Crystal  Symmetry  Functional  Shear modulus of elasticity [GPa]  Elastic modulus [GPa]
TaMoN  P4/nmm  r²SCAN  183  462